Task: estimate the r2SCAN + spin-orbit coupling result for KCaIrH₆ (F-43m).
Answer: magnitude of the valence-band spin splitting 56 meV, spin-splitting energy ΔE (CB) 0.00 meV and spin-splitting coefficient α for conduction electrons 0.11 eV Å

Q: What does r2SCAN + spin-orbit coupling give for Y3Bi5O12 (I-43m)?
A: The magnitude of the valence-band spin splitting is 0.00 meV and the spin-splitting energy ΔE (CB) is 0.00 meV.

Q: What does r2SCAN + spin-orbit coupling give for Cs3KMg2Cl8 (P-3m1)?
A: The magnitude of the valence-band spin splitting is 0.00 meV, the spin-splitting parameter α of the valence band is 0.00 eV Å, the spin-splitting energy ΔE (CB) is 0.00 meV and the spin-splitting coefficient α for conduction electrons is 0.00 eV Å.

Task: estimate the r2SCAN + spin-orbit coupling result for Ba4LaTiNb3O15 (P3m1).
Answer: magnitude of the valence-band spin splitting 0.00 meV and spin-splitting energy ΔE (CB) 0.00 meV

Q: What does r2SCAN + spin-orbit coupling give for HgCdBr₂ (R-3m)?
A: The magnitude of the valence-band spin splitting is 0.00 meV, the spin-splitting parameter α of the valence band is 0.00 eV Å, the spin-splitting energy ΔE (CB) is 0.00 meV and the spin-splitting coefficient α for conduction electrons is 0.00 eV Å.

Task: estimate the r2SCAN + spin-orbit coupling result for Fr₂NaLuCl₆ (Fm-3m).
Answer: magnitude of the valence-band spin splitting 0.00 meV, spin-splitting parameter α of the valence band 0.00 eV Å, spin-splitting energy ΔE (CB) 0.00 meV and spin-splitting coefficient α for conduction electrons 0.00 eV Å

Q: What does r2SCAN + spin-orbit coupling give for C20H26N4O6S2 (P-1)?
A: The magnitude of the valence-band spin splitting is 0.00 meV, the spin-splitting parameter α of the valence band is 0.00 eV Å, the spin-splitting energy ΔE (CB) is 0.00 meV and the spin-splitting coefficient α for conduction electrons is 0.00 eV Å.

Task: estimate the r2SCAN + spin-orbit coupling result for Ba₂BiInS₅ (Cmc2₁).
Answer: magnitude of the valence-band spin splitting 3 meV and spin-splitting energy ΔE (CB) 35 meV

Q: What does r2SCAN + spin-orbit coupling give for AgSn2(PO4)3 (R-3)?
A: The magnitude of the valence-band spin splitting is 0.00 meV, the spin-splitting parameter α of the valence band is 0.00 eV Å, the spin-splitting energy ΔE (CB) is 0.00 meV and the spin-splitting coefficient α for conduction electrons is 0.00 eV Å.

Q: What does r2SCAN + spin-orbit coupling give for Na₃AgHf₂Se₆ (C2/m)?
A: The magnitude of the valence-band spin splitting is 0.00 meV, the spin-splitting parameter α of the valence band is 0.00 eV Å, the spin-splitting energy ΔE (CB) is 0.00 meV and the spin-splitting coefficient α for conduction electrons is 0.00 eV Å.

Q: What does r2SCAN + spin-orbit coupling give for Ag₃InF₆ (R-3c)?
A: The magnitude of the valence-band spin splitting is 0.00 meV, the spin-splitting parameter α of the valence band is 0.00 eV Å, the spin-splitting energy ΔE (CB) is 0.00 meV and the spin-splitting coefficient α for conduction electrons is 0.00 eV Å.

Q: What does r2SCAN + spin-orbit coupling give for triclinic H₃BO₃?
A: The magnitude of the valence-band spin splitting is 0.00 meV, the spin-splitting parameter α of the valence band is 0.00 eV Å, the spin-splitting energy ΔE (CB) is 0.00 meV and the spin-splitting coefficient α for conduction electrons is 0.00 eV Å.

Q: What does r2SCAN + spin-orbit coupling give for NaP4N7 (Pmn21)?
A: The magnitude of the valence-band spin splitting is 0.00 meV and the spin-splitting energy ΔE (CB) is 0.00 meV.

Q: What does r2SCAN + spin-orbit coupling give for Rb2NiPt2S4 (Fmmm)?
A: The magnitude of the valence-band spin splitting is 0.00 meV, the spin-splitting parameter α of the valence band is 0.00 eV Å, the spin-splitting energy ΔE (CB) is 0.00 meV and the spin-splitting coefficient α for conduction electrons is 0.00 eV Å.

Task: estimate the r2SCAN + spin-orbit coupling result for NaCeBrCl₄ (C2/m).
Answer: magnitude of the valence-band spin splitting 0.00 meV, spin-splitting parameter α of the valence band 0.00 eV Å, spin-splitting energy ΔE (CB) 0.00 meV and spin-splitting coefficient α for conduction electrons 0.00 eV Å

Q: What does r2SCAN + spin-orbit coupling give for CHKN₂ (P2₁2₁2₁)?
A: The magnitude of the valence-band spin splitting is 0.00 meV and the spin-splitting energy ΔE (CB) is 0.00 meV.

Task: estimate the r2SCAN + spin-orbit coupling result for TlGeClF₆ (P1).
Answer: magnitude of the valence-band spin splitting 7 meV, spin-splitting energy ΔE (CB) 0.00 meV and spin-splitting coefficient α for conduction electrons 0.09 eV Å

Q: What does r2SCAN + spin-orbit coupling give for BeB₂H₆ (Ibam)?
A: The magnitude of the valence-band spin splitting is 0.00 meV, the spin-splitting parameter α of the valence band is 0.00 eV Å, the spin-splitting energy ΔE (CB) is 0.00 meV and the spin-splitting coefficient α for conduction electrons is 0.00 eV Å.

Q: What does r2SCAN + spin-orbit coupling give for C₆H₁₈Si₂Te (C2/c)?
A: The magnitude of the valence-band spin splitting is 0.00 meV, the spin-splitting parameter α of the valence band is 0.00 eV Å, the spin-splitting energy ΔE (CB) is 0.00 meV and the spin-splitting coefficient α for conduction electrons is 0.00 eV Å.

Q: What does r2SCAN + spin-orbit coupling give for Rb₂SrSn₂Te₄ (C2/m)?
A: The magnitude of the valence-band spin splitting is 0.00 meV, the spin-splitting parameter α of the valence band is 0.00 eV Å, the spin-splitting energy ΔE (CB) is 0.00 meV and the spin-splitting coefficient α for conduction electrons is 0.00 eV Å.

Task: estimate the r2SCAN + spin-orbit coupling result for CeCdPa₂O₈ (I-4m2).
Answer: magnitude of the valence-band spin splitting 0.00 meV and spin-splitting energy ΔE (CB) 0.00 meV

Task: estimate the r2SCAN + spin-orbit coupling result for C10H14N4S2 (P21/c).
Answer: magnitude of the valence-band spin splitting 0.00 meV, spin-splitting parameter α of the valence band 0.00 eV Å, spin-splitting energy ΔE (CB) 0.00 meV and spin-splitting coefficient α for conduction electrons 0.00 eV Å

Q: What does r2SCAN + spin-orbit coupling give for C₅H₉Cl₂N₃ (P2₁/c)?
A: The magnitude of the valence-band spin splitting is 0.00 meV, the spin-splitting parameter α of the valence band is 0.00 eV Å, the spin-splitting energy ΔE (CB) is 0.00 meV and the spin-splitting coefficient α for conduction electrons is 0.00 eV Å.

Q: What does r2SCAN + spin-orbit coupling give for Na₆CeO₅ (I4mm)?
A: The magnitude of the valence-band spin splitting is 0.00 meV and the spin-splitting energy ΔE (CB) is 1 meV.

Task: estimate the r2SCAN + spin-orbit coupling result for pyrite-type CdS₂.
Answer: magnitude of the valence-band spin splitting 0.00 meV, spin-splitting parameter α of the valence band 0.00 eV Å, spin-splitting energy ΔE (CB) 0.00 meV and spin-splitting coefficient α for conduction electrons 0.00 eV Å

Q: What does r2SCAN + spin-orbit coupling give for SrCaSi (F-43m)?
A: The magnitude of the valence-band spin splitting is 0.00 meV and the spin-splitting energy ΔE (CB) is 0.00 meV.

Q: What does r2SCAN + spin-orbit coupling give for C14H14O7Zn (P21)?
A: The magnitude of the valence-band spin splitting is 0.00 meV and the spin-splitting energy ΔE (CB) is 0.00 meV.

Task: estimate the r2SCAN + spin-orbit coupling result for Ag₂ZnSnTeS₃ (Cm).
Answer: magnitude of the valence-band spin splitting 13 meV, spin-splitting parameter α of the valence band 0.51 eV Å, spin-splitting energy ΔE (CB) 12 meV and spin-splitting coefficient α for conduction electrons 0.71 eV Å

Task: estimate the r2SCAN + spin-orbit coupling result for La₂ZrTe₅ (Pnma).
Answer: magnitude of the valence-band spin splitting 0.00 meV, spin-splitting parameter α of the valence band 0.00 eV Å, spin-splitting energy ΔE (CB) 0.00 meV and spin-splitting coefficient α for conduction electrons 0.00 eV Å

Q: What does r2SCAN + spin-orbit coupling give for RbNb2PSe10 (Pc)?
A: The magnitude of the valence-band spin splitting is 2 meV and the spin-splitting energy ΔE (CB) is 11 meV.

Task: estimate the r2SCAN + spin-orbit coupling result for La2MgTiO6 (R-3).
Answer: magnitude of the valence-band spin splitting 0.00 meV, spin-splitting parameter α of the valence band 0.00 eV Å, spin-splitting energy ΔE (CB) 0.00 meV and spin-splitting coefficient α for conduction electrons 0.00 eV Å

Q: What does r2SCAN + spin-orbit coupling give for alpha-Mg₂V₂O₇?
A: The magnitude of the valence-band spin splitting is 0.00 meV, the spin-splitting parameter α of the valence band is 0.00 eV Å, the spin-splitting energy ΔE (CB) is 0.00 meV and the spin-splitting coefficient α for conduction electrons is 0.00 eV Å.